- molybdenum interstitial in amorphous TeO2, q = +3, average of the lowest-energy sites of the cells: r2SCAN (remark: this method missed its lab check; a learned potential made the glass) distance between Mo and the closest atom 1.72 Å
- molybdenum interstitial in amorphous Sc2O3, q = +4, average of the lowest-energy sites of the cells: r2SCAN (remark: this method missed its lab check; a learned potential made the glass) distance between Mo and the closest atom 1.99 Å